The reaction O-H* + MoO2Br2 → O-MoO2Br* + HBr on a-Al2O3 slab with 7.2 surface OH per nm² (in-plane cell area 1.11 nm²) was studied in r2SCAN+rVV10 (remark: one patch of a glass that a learned potential made; other bonds change too; the slab has a lower form), where its bond distance of the new Mo-O bond in the final state equals 1.79 Å. The reaction O-H* + MoCp2H2 → O-MoH2(C5H5)* + CpH (MoCp2H2 = bis(cyclopentadienyl)dihydridomolybdenum) on amorphous MoO3 surface bearing 4.1 OH groups per square nanometer, a model of the native oxide on Mo metal (in-plane cell area 1.46 nm²) was studied in r2SCAN+rVV10 (remark: one patch of a glass that a learned potential made), where its bond distance of the new Mo-O bond in the final state equals 1.93 Å. Within r2SCAN+rVV10, the reaction Mo(CO)6 → Mo(CO)5* + CO (neutral ligand's displacement) on monoclinic HfO2(-111) ALD starting surface with 2.3 terminal hydroxyls and 2.3 bridging hydroxyls (OH) per nm² (in-plane supercell area 1.31 nm²) is found to have a product-state bond length of the newly formed Mo–O bond of 2.35 Å. Within r2SCAN+rVV10, the reaction MoOF4 → MoOF3* + F* (opening one of the surface's Si-O bonds) on a-SiO2 slab with 4.1 surface OH per nm² (in-plane cell area 1.45 nm²) (remark: one patch of a glass that a learned potential made; the slab has a lower form) is found to have a bond distance of the new Mo-O bond in the final state of 1.87 Å and a bond distance of the new F-Si bond in the final state of 1.57 Å. Within r2SCAN+rVV10, the reaction MoO2Cl2 → MoO2Cl* + Cl* on a-TiO2 slab with 4.1 surface OH per nm² (in-plane cell area 1.46 nm²) (remark: one patch of a glass that a learned potential made) is found to have a bond distance of the new Mo-O bond in the final state of 2.10 Å and a bond distance of the new Cl-Ti bond in the final state of 2.25 Å. Within r2SCAN+rVV10, the reaction O-H* + MoF6 → O-MoF5* + HF on 4H-SiC(0001) slab with every top-layer silicon atom terminated by one OH group (in-plane cell area 0.98 nm²) (remark: on the hexagonally stacked one of this polytype's two terraces) is found to have a bond distance of the new Mo-O bond in the final state of 1.84 Å.